First-principles data

a single Cl₂ molecule on freestanding graphene with a pore formed by removing one six-carbon ring and substituting O for the 6 edge atoms (dissociated) was studied in r²SCAN+rVV10 (remark: some fragments have no bond to the sheet; one such state, which may not be the lowest), where its Bader charge of the molecule's atoms together equals -1.05 e, its shortest contact distance d_min from Cl in the molecule to C in the sheet equals 2.66 angstrom, its maximal single-atom displacement in the host sheet equals 0.06 angstrom, its net spin magnetisation equals 0.00 μ_B, its size of the largest atomic moment that opposes the main one (in its PAW sphere) equals 0.17 μB and its size of the largest atomic moment (in its PAW sphere) equals 0.17 μB.